Calculated properties

Nb3VB4 [Cm] by PBEsol => energy of formation -0.82 eV/atom
NbCoGe(001) surface [Pnma], thickness t = 10.6 Å by HSE03 (remark: doubtful: it includes the strain energy of another functional's geometry) => surface energy 3.02 J/m2
MgGd3O [R-3m], Ca on the Mg site, 1 in every 6 substituted by r²SCAN => substitution energy 1.20 eV
Mn4Al3, (001)-oriented film, film thickness ~10 Å, {100}-oriented with respect to the parent cubic axes by PBEsol => lattice constant a 2.813 Å, mean distance to the nearest neighbour 2.418 Å, height between the outermost atoms 8.556 Å
VSn2Se6 [R-3] by HSE06+D3(BJ) (remark: not the ground state; doubtful) => density of states within about 0.2 eV of the Fermi level 0.312 states/eV per atom
RuSn2 [I4/mcm], Os substituting for Ru, 25% Os by LDA => density of states within about 0.4 eV of the Fermi level 0.665 states/eV per atom
Li3Ba2TaN4 [C2/c] by r²SCAN => volume 15.4 Å³/atom
beta-Sr2SiO4 [P2_1/c] by DD-r²SCANH => calculated widest gap near the Fermi level 7.969 eV, calculated gap between filled and empty levels 7.969 eV
SrLaAgSeTe2 [Cmcm], neutral Se-site vacancy, 36 atoms per supercell by HSE06 => calculated widest gap near the Fermi level 1.191 eV, calculated gap between filled and empty levels 1.191 eV
FePdNi3 [P-1] by PET-OMat-S (machine-learned potential) => bulk modulus 176 GPa
Ba2CaLaTe4 [P2/m] by BEEF-vdW => volume 39.0 Å³/atom
Mn2SnS6 [C2/m], neutral S-site vacancy (next to 3 Mn), 27-atom supercell, elemental reference states by LDA (remark: doubtful: it includes the strain energy of another functional's geometry) => defect formation energy 2.09 eV
CdZnS2 [P-4m2], (100) surface, 5.9 Å film by LDA (remark: doubtful: it includes the strain energy of another functional's geometry) => surface energy 0.69 J/m2
Au6Ag5Ge [C2/m] by MACE-MPA-0 (machine-learned potential) => volume 18.0 Å³/atom
stannite Cu2CdSnSe4 [I-42m], Ge on the Sn site, 1 in every 4 substituted by PBEsol => substitution energy 0.24 eV
TaVB3(001) surface [Cmcm], thickness t = 9.1 Å by optB88-vdW => density of states within about 0.2 eV of the Fermi level 0.311 states/eV per atom
PtPdSi2 [Pmc2_1] by r²SCAN => lattice constant a 3.544 Å, lattice constant b 6.046 Å, lattice constant c 5.582 Å
Sr2AuBi [P4/mmm], neutral Au-site vacancy, 32 atoms per supercell by PBEsol => density of states within about 0.4 eV of the Fermi level 0.350 states/eV per atom
AgInSSe [I2_12_12_1] by OFR2 => calculated widest gap near the Fermi level 0.320 eV, calculated gap between filled and empty levels 0.320 eV
Mg3ZnO4 [C2/c], Na substituting for Mg (site 2 of 2), 1 in 12 by PET-OMat-S (machine-learned potential) => substitution energy 3.45 eV
ordered CdS0.2Se0.2Te0.6(010) surface [Cm], thickness t = 4.4 Å by HISS (remark: doubtful: it includes the strain energy of another functional's geometry) => surface energy 0.24 J/m2
Mg2Zn3S4Te [R3m], (11-20) surface, 3.9 Å film by HSE06 => calculated smallest direct gap 3.541 eV
VCo2Ni(0001) surface [R-3m], thickness t = 6.0 Å by r²SCAN (remark: doubtful) => surface energy 2.65 J/m2
Pd3Ag13 [Amm2], Li on the Pd site (next to 11 Ag and 1 Pd), 1 in every 6 substituted by LDA (remark: doubtful: it includes the strain energy of another functional's geometry) => substitution energy -0.37 eV
Zr6CO2 [P-31m] by PBEsol => bulk modulus 171 GPa
Zr5MoRh4(110) surface [P4/mmm], thickness t = 9.3 Å by r²SCAN => work function 3.94 eV
RhPtCu2(11-20) surface [R3m], thickness t = 5.3 Å by HSE12 => calculated band gap 0.00 eV
TiVGe [Pnma], (100) surface, 9.9 Å film by r²SCAN => mean distance to the nearest neighbour 2.507 Å, distance between the film's outermost nuclei 8.551 Å, shortest distance between two atoms 2.389 Å
Sr3Ta2O7 [I4/mmm], vanadium on the Ta site, 1 in every 4 substituted by vdW-DF => density of states within about 0.4 eV of the Fermi level 0.178 states/eV per atom, spin polarisation near the Fermi level -3.80 %, net spin moment of the cell 2.71 μB, largest spin moment on one atom 2.162 μB
Pb3Nb2O8 [R-3m] by TM => volume 15.9 Å³/atom
TiAu2Al [P4/mmm], (110) surface, 4.3 Å film by r²SCAN => work function 4.43 eV
TaS2, nanosheet by HISS => density of states within about 0.4 eV of the Fermi level 0.360 states/eV per atom